Calculated properties

β-trisilicon tetranitride, niobium atom occupying a silicon lattice site, net magnetization 1 μB (q = 0), 2 μB (q = -1) by r2SCAN (remark: such values missed their lab check) -> PL band width W(0 K) for electron capture by the 0 state 0.51 eV, full width at half maximum of the emission band at 0 K for hole capture at charge -1 0.51 eV
alpha-quartz silicon(IV) oxide, vacant oxygen site adjacent to a tin atom occupying a silicon lattice site, net magnetization 0 μB (q = 0), 1 μB (q = -1) by HSE06 (remark: such values missed their lab check) -> full width at half maximum of the emission band at 0 K for hole capture at charge -1 0.59 eV
diamond cubic elemental silicon, substitutional platinum atom, net magnetization 0 μB (q = +2), 1 μB (q = +1) by DD-r²SCAN (remark: such values missed their lab check) -> PL band width W(0 K) for electron capture by the +2 state 0.10 eV
monoclinic hafnium(IV) oxide, molybdenum interstitial defect, net spin moment: 1 μB for charge +3, 2 μB for charge +2, metastable defect configuration for charge +2 by HSE06 (remark: a lower electronic state was found; such values missed their lab check) -> PL band width W(0 K) for electron capture by the +3 state 0.44 eV
4H-SiC in P63mc, S on Si's site, on the quasi-cubic site of Si, net spin 1 μB at charge -1 and 0 μB at charge -2 by DD-r²SCAN (remark: such values missed their lab check) -> full width at half maximum of the emission band at 0 K for hole capture at charge -2 0.41 eV
α-gallium mononitride, fluorine atom occupying a nitrogen lattice site, net magnetization 1 μB (q = +1), 0 μB (q = 0) by HSE06 (remark: one charge is never the lowest (negative U); such values missed their lab check) -> full width at half maximum of the emission band at 0 K for hole capture at charge 0 0.44 eV